DFT results

CuAsSe2 (Pna21), (100) surface, 11.4 Å film by DFT-LDA (remark: doubtful: the cell's symmetry or starting geometry may have kept it from a lower structure) => IP 4.80 eV
KCuTe (P63/mmc), (11-20) surface, 4.4 Å film by DFT-LDA => IP 4.03 eV
K2CdCl4 (C2/m, No. 12), (100) surface, 5.7 Å slab by HISS => IP 7.29 eV
CsHg2GaTe4 (I222, No. 23), (001) surface, 14.1 Å slab by rMS-RPBEl => IP 5.29 eV
NaIBr3 (P-1), (100) surface, 11.1 Å film by r²SCAN => IP 6.55 eV
AgBS2, (001)-oriented film, about 9 Å thick, orientation given in the ordered crystal's axes, with oxygen in place of the outermost sulfur by HSE12 => IP 7.12 eV
GaAl2As3 (Pmn21, No. 31), (010) surface, 12.1 Å slab by PBEsol+D3(BJ) => IP 5.12 eV
InAl4PAs4 (Cm), (010) surface, 6.1 Å film by GGA-PBEsol => IP 5.35 eV
MgPb4S4Se (Imm2, No. 44), (100) surface, 4.1 Å slab by mBEEF => IP 5.10 eV
Rb2NaRhCl6 (P-3m1), (10-10) surface, 18.0 Å film by GGA-PBEsol => IP 5.20 eV
Ga2SiSe (I-42d, No. 122), (110) surface, 8.0 Å slab by r2SCAN+rVV10 => IP 5.22 eV
Ni2PtF8 (C2/m, No. 12), (001) surface, 8.3 Å slab by LDA+U (remark: not the ground state) => IP 7.67 eV
YbZn2As2 (P-3m1, No. 164), (11-20) surface, 8.3 Å slab by rMS-RPBEl (remark: 4f levels left out) => IP 4.00 eV
antifluorite Li2S (Fm-3m, No. 225), (110) surface, 8.0 Å slab by HSE06@PBE => IP 6.08 eV
CdZn4S2Te3 (Cm, No. 8), (010) surface, 6.2 Å slab by GGA-PBEsol => IP 5.51 eV
scheelite LuNbO4 (I41/a, No. 88), (001) surface, 10.7 Å slab by GGA-PBEsol => IP 7.36 eV